Computed values

Q: What does HISS give for Hf<sub>3</sub>NbCN<sub>3</sub> in P4/mmm?
A: The V/N is 11.4 Å³ per atom.

Q: What does DFT (PBEsol) give for WNi<sub>6</sub>In in P4/mmm?
A: The enthalpy of formation is -0.12 eV atom⁻¹.